We ran DFT (r2SCAN) on tetragonal AlMg2Rh4Si in P4/mmm and found that its formation enthalpy is -0.88 eV per atom.

We ran DFT (r2SCAN) on Rh2Sn3Si in Fmm2 and found that its theoretical density is 8.904 g/cc, its nearest-neighbor distance averaged over all atoms is 2.709 angstrom, its cell parameter a is 5.638 angstrom, its unit-cell edge length b is 8.682 angstrom, its lattice constant c is 8.991 angstrom and its mean distance between the silicon site and the 15 closest atoms is 3.152 angstrom.

We ran PET-MAD-S 1.6 (machine-learned potential) on RbBC in P63/mmc and found that its bulk elastic modulus is 120 GPa.

When 3R-WS2 in R3m (+1.5% shear strain between [1-100] and [11-20]) is calculated with GFN1-xTB (tight binding), the computed VBM–CBM gap is 1.83 eV. Experimentally, unstrained WS2 (3R, R3m) has an optical gap of 2.07 eV.

We ran DFT (r2SCAN) on tetragonal Cr2NiPt5 in I4/mmm and found that its near-Fermi-level density of states (DOS, window half-width ≈ 0.4 eV) is 0.945 states/eV per atom, its DOS spin polarization near EF is 32.42 %, its largest normal-mode wavenumber at the simulation cell's Brillouin-zone center is 241.3 1/cm, its maximum spin magnetic moment on a single atom is 3.131 Bohr magnetons and its alloy formation enthalpy from the Pm-3m parent compounds CrPt3 and CrNi3 is -33.77 meV/atom.

When triclinic Cd3Mg2Se6Zn in P1 is calculated with PET-OMat-S (machine-learned potential), the aggregate shear-wave velocity VS is 1.914 km/s and the Debye characteristic temperature from elastic data is 211.2 K.

When rhombohedral AgInLaPd in R3m is calculated with DFT (PBEsol), the bulk elastic modulus is 69 GPa.

We ran PET-MAD-S 1.6 (machine-learned potential) on orthorhombic Ca4OS3 in Pmn2_1 (+2.4% shear deformation between [100] and [010]) and found that its energy relative to the unstrained structure is 0.212 meV/atom and its τ_shear is 0.112 GPa.

When tetragonal Ca3Hf2O7 in I4/mmm is calculated with revPBE0, the atomic volume is 14.1 Å3/atom.

When triclinic GaPSSe3 in P1 is calculated with AM05, the atomic volume is 25.8 Å3/atom.

When trigonal tin(II) selenide in P3m1 is calculated with r2SCAN+rVV10, the lowest zone-center optical phonon frequency (negative if imaginary) is 145.7 1/cm.

When MgCd2ZnO4 in R3m is calculated with DFT (PBEsol), the atomic volume is 13.9 Å3/atom.

When rhombohedral Ag2I6Te in R-3 is calculated with rVV10, the hole conductivity effective mass (directional harmonic mean) is 0.901 m₀, the shear modulus (VRH average) is 8.16 GPa, the Hill-averaged Young's modulus is 21.72 GPa, the elastic tensor component C11 is 36.46 GPa and the elastic tensor component C12 is 17.43 GPa.

When rhombohedral ordered In0.75Al0.25As in R3m (ε = +2.4% along [11-20], all other strain components zero) is calculated with PET-OMat-S+D3(BJ) (machine-learned potential), the lowest zone-center optical phonon frequency (negative if imaginary) is 35.74 1/cm.

When tetragonal Ni8W in I4/mmm is calculated with MACE-MPA-0 (machine-learned potential), the formation enthalpy is -0.06 eV per atom.

When orthorhombic CaIrZn in Imma is calculated with optB86b-vdW, the formation enthalpy is -0.46 eV per atom.